Computed values

bare AlN(10$\bar{1}$0) surface, O atom (bonded to C, and to Al of the surface; O-C 1.33 Å, O-surface Al 1.77 Å; one of 2 alike) of intact adsorbed W(CO)6, at a coverage of 1.08/nm² by PBEsol ΔSCF on r2SCAN+rVV10 geometries (remark: its lab check passed, but had no case like this; at best metastable, as a reacted form is lower; a bond of the surface opens) → core-level O 1s binding energy (from the vacuum level of the adsorbate-free surface, calibrated to one measured line) 536.11 eV
gas-phase dissociative ionization e⁻ + InBr3(NCMe) → InBr3 + MeCN⁺ + 2 e⁻, NCMe: acetonitrile by CCSD(T)//ωB97X-D3(BJ) (remark: not checked against measurements) → thermochemical threshold energy at 0 K 13.01 eV
heavily selenium-doped BP (F-43m, 2.7×10²¹ dopant atoms/cm³ on 6.25% of the phosphorus sites), periodic neutral impurities, r2SCAN lattice of the undoped host, spin-orbit coupling neglected by LAK on r2SCAN geometries (remark: the same calculation in HSE06 missed its lab check) → Fermi level above the valence band edge 2.183 eV, optical effective mass of the electrons 0.461 m_e, unscreened plasma energy 2.83 eV
OH-terminated α-cristobalite SiO$_{2}$(101) with 4.9 single Si-OH groups per nm², band of the bend of OH bonded to Si (mixed with the Si-O stretch of OH bonded to Si; motion of the slab's own bonds; 2 modes per cell) at the reacting site before the step O-H* + HfCl4 → O-HfCl3* + HCl, 1.6 nm² per periodic cell by GGA-PBEsol (remark: not checked against measurements) → infrared intensity (per cell, field normal to the surface) 23 km/mol
CW (space group P$\bar{6}$m2, no. 187), Cr substituting for W, Δμ$_{i}$ ≤ 0 and vacancy E$_{f}$ ≥ 0 as the only bounds on the rich limits, no limits from other compounds by optB86b-vdW on r2SCAN geometries (remark: not checked against measurements) → solution energy (W-rich, Cr from bulk Cr) 0.73 eV, solution energy (C-rich, Cr from bulk Cr) 0.24 eV
the gas-phase reaction MoO2(acac)2 + SiH(NH2)3 → MoH(O)(OSi(NH2)3)(acac)2, second reactant: a molecular model of a hydride on nitride; surface modeled: silicon nitride; acac: acetylacetonate by transition-state theory with Eckart tunneling on PW6B95-D3(BJ)//ωB97X-D3(BJ) (remark: not checked against measurements) → log10 of the rate constant in cm³ molecule⁻¹ s⁻¹ (100 °C, high-pressure limit) -27.5, log10 of the rate constant in cm³ molecule⁻¹ s⁻¹ (200 °C, high-pressure limit) -25.2, log10 of the rate constant in cm³ molecule⁻¹ s⁻¹ (300 °C, high-pressure limit) -23.7, log10 of the rate constant in cm³ molecule⁻¹ s⁻¹ (400 °C, high-pressure limit) -22.6
HfO$_{4}$Zr (space group Pc, no. 7), Y substituting for Hf next to Y substituting for Zr, polar orthorhombic phase, Hf and Zr in alternate (001) planes, charge -1, spin 1/2, about C1 symmetry, nucleus: Zr with 7 O at 1.98 to 2.26 Å, 3.09 Å from the atom with the most spin by r2SCAN on HSE06 geometries (remark: this charge is never the stable one; the isotropic part is numerically unsure by about 3 MHz; the isotropic part lacks core polarization; in a test radical the isotropic part was over 25% off the all-electron value) → isotropic ⁹¹Zr hyperfine coupling a 2.40 MHz
amorphous In-Ga oxide (In:Ga = 1:2), Ga atom (bonded to 4 O; 3.83 Å from the defect) at an O vacancy (charge 0; the missing O was bonded to 1 In and 2 Ga; nearest metals In at 1.6 Å, Ga at 1.7 Å, Ga at 2.4 Å, Ga at 3.2 Å and Ga at 3.7 Å) by LAK on r2SCAN geometries (remark: such values missed their lab check; a learned potential made the glass) → quadrupole coupling C_Q of ⁷¹Ga -10.2 MHz
baddeleyite-type HfO$_{2}$, Si substituting for Hf next to Y substituting for Hf, charge -1, atom: Si with 4 O at 1.64 to 1.71 Å, part of the defect by r2SCAN ΔSCF (remark: such values missed their lab check; the frozen core may make Si's shifts 10 to 20% too large) → core-level Si 2p binding-energy shift (relative to Si on Hf's site at charge 0) -0.30 eV, initial-state part of the Si 2p shift (relative to Si on Hf's site at charge 0) -0.35 eV, final-state (screening) part of the Si 2p shift (relative to Si on Hf's site at charge 0) 0.05 eV
interstitial Sb in amorphous SiBCN containing 8% H, q = -1, average of the lowest-energy sites of the cells by r²SCAN (remark: this method missed its lab check; the glass is a bond-switching model; the guest binds to a flaw of the glass in some cells; charge or spin leaves the guest in some cells; an electronic state is unsure) → distance from Sb to its nearest atom 2.17 Å
PtAl2 (space group Fm-3m), In migration by the vacancy mechanism, on Al's site, paired with a vacancy of Al by optB86b-vdW on r2SCAN geometries (remark: the same calculation in r2SCAN missed its lab check) → activation energy of diffusion at a fixed vacancy concentration 0.72 eV
RuSi (space group Pm$\bar{3}$m, no. 221), W substituting for Ru by PBEsol on r2SCAN geometries (remark: not checked against measurements; may not be converged with the cell's size) → solution energy (against bulk W and bulk Ru) 1.40 eV
C_Si with additional H in the near-interface region of SiO$_{2}$/4H-SiC(11$\bar{2}$0), d = 6.8 Å into 4H-SiC from interface 1 by HSE (remark: one site in one model; this method missed its lab check) → isotropic C-13 hyperfine coupling of the atom with the most spin (charge state 0) 101.8 MHz
a shorted capacitor of polar (Pca21) ZrO2 (111) between Ru(0001) electrodes, 6 cation planes thick, hcp Ru strained to fit the film, abrupt single-domain model, polarization counted from cubic fluorite, with 1/2 O added and 1/2 H added for each outermost cation at its top interface, polarized away from the top interface by r2SCAN+rVV10 (remark: not checked against measurements) → out-of-plane zero-field polarization of the structure in the film's middle (counted from cubic fluorite) 30.6 μC/cm², electric displacement field in the film's middle 30.3 μC/cm², out-of-plane strain in the film's middle (relative to the bulk at the same in-plane lattice) -0.1 %, mean out-of-plane polar cation-anion offset in the bulk 0.17 Å
adsorbate-free Al (111) facet, adsorbed product of the step BH3 → BH2* + H*, at a coverage of 0.91/nm² by r2SCAN on r2SCAN+rVV10 geometries (remark: the product may have lower forms) → work function with the adsorbate 4.16 eV
Al$_{3}$As$_{4}$In (space group P$\bar{4}$3m, no. 215), Ru substituting for Al, chemically ordered alloy by HSE → highest stable charge 1 e
reaction Si2H6* + Cl* → SiH3SiH2* + HCl* on Si-terminated MnP-type RhSi(011) (axes b < a < c) precovered with 8.8 Cl per nm², slab cell with a surface area of 1.58 nm² by optB88-vdW//rev-vdW-DF2 (remark: the same calculation in rev-vdW-DF2 missed its lab check on clean surfaces' barriers; an adsorbed state may be short-lived; DFT didn't follow the whole path) → reverse activation barrier from the separately adsorbed products 1.10 eV
amorphous mixed oxide of indium, gallium and zinc in the atomic proportions 4:1:1, O atom (bonded to 3 In and 1 Ga; 2.66 Å from the defect) at an O vacancy with one H 2.9 Å away (charge -1; as H on metal; the missing O was bonded to 3 In and 1 Zn; the metals nearest to the vacant site are In at 1.9 Å, In at 2.1 Å, Zn at 2.2 Å, In at 2.2 Å and In at 3.6 Å) by HSE06 on r2SCAN geometries (remark: such values missed their lab check; a learned potential made the glass; it may ionize in a larger cell; metals trap two of the electrons, and in HSE06 such forms are almost never as stable as charge +1) → quadrupole coupling C_Q of ¹⁷O 3.23 MHz
an O vacancy near the interface of Hf0.5Zr0.5O2/SiO2 on Si(001), 4.6 Å into the amorphous Hf0.5Zr0.5O2 from interface 2, the first interface of SiO2 with Hf0.5Zr0.5O2, at a site bonded to 2 Hf + 1 Zr by HSE (remark: one site in one model) → net spin moment (charge state +2) 0.00 μB, shortest distance across the vacancy, Zr-Hf (charge state +2) 3.76 Å
(21$\bar{3}$1) twin boundary in hcp Ru with Pd solute, 0.93 nm² per solute atom by RPBE (remark: only its sign in r2SCAN was checked against measurements) → Rice-Wang change in the work of separation per solute atom (negative if embrittling) (solute at its most stable site on either fracture surface) -0.95 eV
wurtzite GaN, Fe interstitial, +2 charge state with 4 unpaired e⁻ by PBEsol (partly with r2SCAN force constants) + T-matrix (remark: not checked against measurements; the defect's scattering is probably a little low; a charged defect's resonance can depend on the cell's size; leaves out scattering by the defect's spin or reorientation) → lowest resonant phonon-scattering frequency (sharp or broad, from the scattering phase shifts) 3.1 THz
rhombohedral perovskite AlLaO$_{3}$, Mg substituting for Al next to a vacancy on the Al sublattice, most favourable atomic arrangement for each defect charge by HSE (remark: rough, as the host's stress is far from linear; not checked against measurements) → lowest principal value of the elastic dipole (positive if it expands the crystal) (charge -2, Fermi level at the valence band top) 3.7 eV, middle principal value of the elastic dipole (positive if it expands the crystal) (charge -2, Fermi level at the valence band top) 21.6 eV, highest principal value of the elastic dipole (positive if it expands the crystal) (charge -2, Fermi level at the valence band top) 24.9 eV
p(2×2) asymmetric-dimer phase of bare Ge(100), band of the skeletal bend at N bonded to two C, Ge and Hf (mixed with the Ge-N stretch of N bonded to two C, Ge and Hf; skeletal bend at Hf bonded to two Ge and three N; the 2nd highest in wavenumber of 3 such; 3 modes per cell) at the reacting site after the step Hf(NEtMe)4 → Hf(NEtMe)3* + NEtMe*, 1.3 nm² per periodic cell by rev-vdW-DF2 (remark: the product may have lower forms) → harmonic wavenumber (intensity-weighted mean) 446 cm-1
monoclinic ZrO2 (space group P21/c), Al on Zr's site next to Ta on Zr's site, charge -1, spin 1/2, about C1 symmetry, nucleus: Al with 6 O at 1.86 to 2.12 Å, part of the defect, 3.77 Å from the atom with the most spin by r2SCAN on HSE06 geometries (remark: the isotropic part lacks core polarization) → isotropic ²⁷Al hyperfine coupling a 2.20 MHz, axial ²⁷Al hyperfine coupling b (A∥ = a + 2b) 0.38 MHz
bare bixbyite In2O3(111), O atom (bonded to Mo) of intact adsorbed MoO2Cl2, coverage 0.56 per nm² by r2SCAN ΔSCF on r2SCAN+rVV10 geometries (remark: not checked against measurements; at best metastable, as a reacted form is lower; less sure, as electrons probably drifted into a level that the hole pulls down) → core-level O 1s binding-energy shift (relative to O bonded to Mo in gaseous MoO2Cl2) -1.81 eV, final-state (screening) part of the O 1s shift (relative to O bonded to Mo in gaseous MoO2Cl2) -1.57 eV
CdTe (F-43m) with Br on 6.25% of the Te sites (9.0×10²⁰ cm⁻³), periodic array of neutral dopants, at the undoped r2SCAN+rVV10 lattice, no spin-orbit coupling by r²SCAN (remark: not checked against measurements; the Fermi level is uncertain; the sampled k-points may miss some valleys) → Fermi level above the conduction band edge 1.125 eV
reaction Si2Cl6* → 2 SiCl3* on Si-terminated IrSi(011) (axes b < a < c) precovered with 3.8 PF3 per nm², slab cell with a surface area of 1.57 nm² by harmonic transition-state theory on RPBE//rev-vdW-DF2 (remark: only an estimate, as no saddle converged; may be too fast, as any rise to the separated fragments isn't counted; the reactant is unbound in this method, so this means little) → log10 of the forward rate constant in s⁻¹ (200 °C) -37.0, log10 of the forward rate constant in s⁻¹ (300 °C) -28.5, log10 of the forward rate constant in s⁻¹ (400 °C) -22.5
ionization equilibrium [Pd(C$_{2}$HO$_{4}$)(H$_{2}$O)$_{3}$]⁺ ⇌ H⁺ + [Pd(C$_{2}$O$_{4}$)(H$_{2}$O)$_{2}$] + H$_{2}$O in aqueous media, ligand, in any protonation state: oxalate by LC-ωPBE-D3(BJ)/SMD//B3LYP-D4 with no outer waters and a literature proton hydration energy (remark: the same calculation in ωB97M-V/SMD missed its lab check; the method's mean absolute error on like measurements is 4.1 log units) → pKa at 25 °C -7.0
anatase (O$_{2}$Ti), Sn substituting for Ti, net magnetization 1 μB (q = +1), 0 μB (q = 0) by HSE → mass-weighted displacement ΔQ between the charge states (+1/0) 2.39 amu^½ Å, largest displacement of an atom between the charge states (+1/0) 0.18 Å
the gas-phase ligand exchange TiH3Cl + AlH3 → TiH4 + AlH2Cl by collision-limit rate theory on PW6B95-D3(BJ)//ωB97X-D3(BJ) (remark: not checked against measurements; no saddle was found, and the real rate may be far lower; the pair may be trapped as a complex) → log10 of an upper bound on the rate constant in cm³ molecule⁻¹ s⁻¹ (100 °C, high-pressure limit) -16.9, log10 of an upper bound on the rate constant in cm³ molecule⁻¹ s⁻¹ (200 °C, high-pressure limit) -15.2, log10 of an upper bound on the rate constant in cm³ molecule⁻¹ s⁻¹ (300 °C, high-pressure limit) -14.2, log10 of an upper bound on the rate constant in cm³ molecule⁻¹ s⁻¹ (400 °C, high-pressure limit) -13.4
reaction MoO(acac)2(OH)* → MoO2(acac)2* + H* on Mo(111), acac: acetylacetonate by harmonic transition-state theory on rev-vdW-DF2 (remark: this method missed its lab check on barriers; close to its periodic image, so may depend on the cell's size; the barrier may be far too high, as the path may not begin at the reactant's lowest pose) → log10 of the forward rate constant in s⁻¹ (200 °C) -3.7, log10 of the forward rate constant in s⁻¹ (300 °C) -0.7, log10 of the forward rate constant in s⁻¹ (400 °C) 1.4
Cu (space group Fm-3m), Ni-F pair (Ni on Cu's site and F on Cu's site), 108-site supercell, 4.33 Å apart, on lattice sites 4.37 Å apart, sharing 1 host neighbour by r²SCAN (remark: this method missed its lab check on indium's pairs in Cu and Ag) → binding energy (positive if they attract) -0.001 eV